Crystal; Symmetry; Method; ΔE(VB1–VB2) [eV]
Fr2KScI6; Fm-3m, No. 225; r²SCAN+rVV10; 0.00
CsCaBr3; I4/mcm, No. 140; r²SCAN+rVV10; 0.00
K2SrCdBi2; Pmc21; r²SCAN+rVV10; 0.00
Rb3Tl3CdBr8; R-3m, No. 166; r²SCAN+rVV10; 0.00
SiOF2; Pnna, No. 52; r²SCAN+rVV10; 0.00
Li4SrBr6; Cmcm, No. 63; r2SCAN meta-GGA; 0.00
RbK3Na2Br6; C2/m, No. 12; r²SCAN+rVV10; 0.00
SrGa2Te4; Cccm, No. 66; r²SCAN+rVV10; 0.00
BaSr2SnCl8; Pmmm, No. 47; r²SCAN+rVV10; 0.73
C4H14N3O12S2Tb; P-1, No. 2; r²SCAN+rVV10; 0.00
Ba3MgGe2O8; P-3, No. 147; r2SCAN meta-GGA; 0.02
Na2Er2O(BO3)2; P21/c; r2SCAN meta-GGA; 0.00
BaBiAlSe4; P21/m, No. 11; r²SCAN+rVV10; 0.10
RbMg(NH)(NH2); Pnma, No. 62; r²SCAN+rVV10; 0.00
SrCd3Cl8; R-3m, No. 166; r²SCAN+rVV10; 0.00
K2NaPaSe4; P2/m; r²SCAN+rVV10; 0.12
C4H7NO4; P21, No. 4; r²SCAN+rVV10; 0.09
La2AuAlTe5; Cmc21, No. 36; r²SCAN+rVV10; 0.19
BaInPbH; P3m1, No. 156; r²SCAN+rVV10; 0.00
Sm3Si6N11; P4bm, No. 100; r2SCAN meta-GGA; 0.13
CdInAlCl6; P312; r²SCAN+rVV10; 1.43
PbS2; I4/mcm, No. 140; r2SCAN meta-GGA; 0.33
K2NaIrF6; I4/m, No. 87; r2SCAN meta-GGA; 0.00
LuAgSe2; P212121, No. 19; r2SCAN meta-GGA; 0.26
C10H14ClN3O2; Cc, No. 9; r²SCAN+rVV10; 0.00
Rb2PmBiS4; P2/m, No. 10; r²SCAN+rVV10; 0.52
Bi4(Te2O10)(IO3)2Cl2; Cc; r2SCAN meta-GGA; 0.00
K2NaBP2; C2/m, No. 12; r²SCAN+rVV10; 0.10
C3H10Br3NSn; P21, No. 4; r²SCAN+rVV10; 0.38
RbKP3; Fmmm, No. 69; r²SCAN+rVV10; 0.79
LaVN3; P1, No. 1; r2SCAN meta-GGA; 0.62
Bi2GaTaO7; Imma, No. 74; r2SCAN meta-GGA; 0.00